Calculated properties

- WSe2: monolayer WSe2 with 2 O and 1 H added, and 1 Se removed, structure 3ef0a7: PBEsol energy change from the start -1.55 eV
- Si: silicon with 1 B and 1 Sn added, and 3 Si removed, in charge state −1, structure 1aaaba: r²SCAN energy change from the start -0.26 eV
- HfO2: the (−111) surface of monoclinic HfO2 with 2 Cl, 2 F and 2 H added, structure a672a1: PBEsol energy change from the start -2.91 eV
- SiO2: α-quartz with 1 F, 1 N and 3 H added, in charge state −1, structure 103639: PBEsol energy change from the start -0.03 eV
- GaN: GaN with 1 C, 1 Ga and 1 O added, and 2 N removed, in charge state +1, structure a891b7: PBEsol energy change from the start -0.91 eV
- Ge: germanium with 4 O and 1 Sn added, and 1 Ge removed, structure 73fcb7: PBEsol energy change from the start -0.68 eV
- Ru: the Ru(0001) surface with 2 Cl and 1 Cu added, and 1 Ru removed, structure 3ee14e: PBEsol energy change from the start -0.35 eV
- MoS2: monolayer MoS2 with 1 Ni and 3 O added, structure 9b63f1: PBEsol energy change from the start -4.15 eV